Calculated properties

Q: What does DFT-HSE06 give for the point defect Ir_{V} in zirconium vanadate (space group Pa-3, No. 205) (1 in every 8 substituted) (remark: doubtful)?
A: The calculated maximum bandgap in the neighbourhood of the Fermi energy is 2.069 eV.
When undoped ZrV2O7 (Pa-3) is measured, the optical gap is 2.05 eV (ceramic, 298 K, UV-vis absorption).

Task: estimate the DFT-r2SCAN result for the point defect Mg_{Ta} in gamma′-TaCo₃ (1 in every 8 substituted).
Answer: lattice parameter a 3.597 angstrom, ⟨dNN⟩ (dopant site, 12-fold coordination) 2.550 angstrom and volume change per atom -0.285 %

Q: What does PET-MAD-S 1.6 (machine-learned potential) give for the (100) face of Hg₂ZnTe₃ (space group I-4m2, No. 119) (film 9.0 angstroms in thickness)?
A: The surface energy per unit area is 0.23 J m-2.

Task: estimate the DFT-HSE06 result for a thin (0001)-oriented layer of Y₄Ru₂Ag (thickness ≈ 8 Å, indices referred to the ordered cell, Gd substituted for the outermost Y).
Answer: density of states N(E) averaged over approximately EF ± 0.2 eV 0.439 states/eV per atom, spin polarization near EF 31.68 % and maximum atom-resolved spin moment 7.176 μB

Task: estimate the DFT-HSE06 result for the neutral point defect V_{C} (site 5 of 7) in Hf₃Nb₃TiC₇ (space group Cm, No. 8) (42-atom host supercell).
Answer: density of states N(E) averaged over approximately EF ± 0.4 eV 0.210 states/eV per atom

Q: What does EV93 give for the (010) face of FeCo₃Pt (space group P2₁/m, No. 11) (film 5.4 angstroms in thickness)?
A: The density of states N(E) averaged over approximately EF ± 0.2 eV is 1.122 states/eV per atom, the spin polarization near EF is -66.88 % and the maximum atom-resolved spin moment is 3.067 μB.

Q: What does DFT-r2SCAN give for potassium hexabromoosmate (space group C2/m, No. 12)?
A: The net magnetization is 0.22 Bohr magnetons per atom.

Q: What does MACE-MPA-0 (machine-learned potential) give for the point defect Ta_{Y} (site 2 of 2) in h-yttrium indium oxide (1 in every 6 substituted)?
A: The energy of substitution is 2.73 eV.

Q: What does DFT-HSE06 give for the (001) face of Nb₆Mo₅Cu (space group Immm, No. 71) (film 6.7 angstroms in thickness) (remark: doubtful: it includes the strain energy of another functional's geometry)?
A: The surface energy per unit area is 3.04 J m-2.

Task: estimate the rev-vdW-DF2 result for MoAl₄ (space group Cm, No. 8).
Answer: density of states N(E) averaged over approximately EF ± 0.4 eV 0.366 states/eV per atom

Task: estimate the DFT-HSE06 result for the (10-10) surface of Zr3Co2PdAl3 (space group P-62m) (18.0 Å film).
Answer: calculated band-gap energy 0.00 eV

Q: What does SevenNet-0 (machine-learned potential) give for the point defect Ni_{Al} in L21 TiCu₂Al (1 in every 8 substituted)?
A: The energy of substitution is 0.60 eV.

Task: estimate the PBEsol+DMFT result for the (100) face of SrCo₂GeP (space group I4mm, No. 107) (film 3.8 angstroms in thickness).
Answer: largest lasting magnetic moment of any d shell in the paramagnetic regime 0.320 μB, largest equal-time local magnetic moment of any d shell 1.419 μB and quasiparticle mass enhancement 1.461

Task: estimate the DFT (LDA) result for FeCoPd₂ (space group I4/mmm, No. 139).
Answer: net magnetization 1.36 Bohr magnetons per atom

Q: What does PET-OMat-S (machine-learned potential) give for Y₆Bi₃TeSe₂ (space group C2/m, No. 12)?
A: The B0 is 59 GPa.

Q: What does r2SCAN0 give for the neutral point defect Cᵢ in CuN₃C₃H₄Cl (space group P-1, No. 2) (24-atom host supercell) (remark: doubtful: differences from other cells or methods may come from unequal k-meshes, smearings or other settings)?
A: The maximum atom-resolved spin moment is 0.856 μB.